In2Ga3P5 (010) [Cm, monoclinic], 8.0 Å thick by GGA-PBE => ionization potential (IP) 5.3 eV
Bi2InSbTe6, neutral Sb-on-Bi antisite (site 1 of 2) in a sheet, 20-atom cell, from the pure elements by GGA-PBEsol => formation energy E_f 0.2 eV
InGaTe2 [Pm, monoclinic] by HSE06 hybrid DFT => calculated band gap 0.7 eV
SnGe3 [R3m, rhombohedral] by GGA-PBEsol => electronic DOS in a window of about ±0.2 eV centered on the Fermi energy 0.085 states/eV per atom
GeBiSbTe4 [C2/m] by LAK (remark: doubtful: it includes the strain energy of another functional's geometry) => formation energy from the elements 0.2 eV atom⁻¹
B2AsSb [R3m, rhombohedral], neutral As-site vacancy (VAs), cell size N_atoms = 28 by GGA-PBEsol => average displacement of first-nearest-neighbor atoms away from the defect site 0.187 Å, largest displacement of a host atom 0.284 Å
Heusler LiIrGa2, Sn substitutional on Ga (SnGa), site fraction 1/16 by GGA-PBEsol => electronic DOS in a window of about ±0.4 eV centered on the Fermi energy 0.385 states/eV per atom
Ni3Ag [Pm-3m, cubic] by GGA-PBEsol => magnetization M 0.4 μB per atom
α-CsCl [Pm-3m, cubic] by GGA-PBEsol => formation energy from the elements -2.0 eV atom⁻¹ [experiment: formation enthalpy = -443.04 kJ/mol (298 K)]
NiO [R-3m, rhombohedral], Cl substitutional on O (ClO), site fraction 1/14 by GGA-PBEsol (remark: doubtful) => total spin magnetic moment of the cell 0.000 μB, highest spin magnetic moment among all atomic sites 1.259 μB
CaMg2, (10-10) film, approximately 11 Å thick, with Sr on the outermost Ca sites by GGA-PBEsol => calculated band gap 0.0 eV
ThCr2Si2-type BaPd2As2 (100) [I4/mmm, tetragonal], 8.9 Å thick by GGA-PBEsol => workfunction 3.7 eV